[r²SCAN+D4] MgAl2SiO6 in P-3m1, neutral Mg-on-Si antisite, 40-atom cell (remark: doubtful: the moment doesn't fit the electron count, so bands are partly filled on this k-mesh): net spin magnetisation per cell = 1.795 Bohr magnetons, highest spin moment of any atom = 0.173 Bohr magnetons
[PBE+D3] ordered Ga0.75Al0.25N in Pm, monoclinic, neutral point defect V_N (site 3 of 4), 32-atom supercell (remark: doubtful: the moment doesn't fit the electron count, so bands are partly filled on this k-mesh): net spin magnetisation per cell = 0.704 Bohr magnetons, highest spin moment of any atom = 0.229 Bohr magnetons
[PBEsol] ordered AlAs0.8Sb0.2 in R3m, rhombohedral, point defect Si_Al (site 1 of 5), 1 out of 20 (remark: doubtful: the moment doesn't fit the electron count, so bands are partly filled on this k-mesh): net spin magnetisation per cell = 0.541 Bohr magnetons, highest spin moment of any atom = 0.054 Bohr magnetons
[r2SCAN] AlBN2 in Pm, monoclinic, point defect S_N (4-fold site), 1 out of 16 (remark: doubtful): net spin magnetisation per cell = 0.406 Bohr magnetons, highest spin moment of any atom = 0.016 Bohr magnetons
[PBEsol] ordered Cd0.5Mg0.25Zn0.25S0.75Te0.25 in Pm, monoclinic, neutral point defect V_Cd (next to 3 S and 1 Te), 32-atom supercell (remark: doubtful): net spin magnetisation per cell = 0.332 Bohr magnetons, highest spin moment of any atom = 0.071 Bohr magnetons
[WC] ordered Hf0.25Ti0.75O2 in Cmmm, orthorhombic, vanadium dopant on a Ti site (site 1 of 2), 1 out of 6: net spin magnetisation per cell = 1 Bohr magnetons, highest spin moment of any atom = 0.849 Bohr magnetons
[RPBE] InAlS3 in R32, rhombohedral, point defect Ge_Al, 1 out of 6 (remark: doubtful): net spin magnetisation per cell = 0.236 Bohr magnetons, highest spin moment of any atom = 0.041 Bohr magnetons
[WC] rock salt strontia, point defect N_O, 1 out of 16: net spin magnetisation per cell = 1 Bohr magnetons, highest spin moment of any atom = 0.698 Bohr magnetons
[PBE] LaScSi2O7 in C2, neutral Si vacancy, 33-atom cell: net spin magnetisation per cell = 2 Bohr magnetons, highest spin moment of any atom = 0.605 Bohr magnetons
[LDA] Ruddlesden–Popper Ba3Zr2O7, neutral point defect V_O (site 2 of 3), 24-atom supercell (remark: doubtful): net spin magnetisation per cell = 0.121 Bohr magnetons, highest spin moment of any atom = 0.028 Bohr magnetons
[PBEsol] GaAlO3 in R-3, rhombohedral, point defect Pb_Ga, 1 out of 8: net spin magnetisation per cell = 0.925 Bohr magnetons, highest spin moment of any atom = 0.246 Bohr magnetons
[HSE03] Ga3Al5P8 in P3m1, Si substituting for P (next to 2 Al and 2 Ga), 1 in 16 (remark: doubtful): net spin magnetisation per cell = 0.000 Bohr magnetons, highest spin moment of any atom = 0.000 Bohr magnetons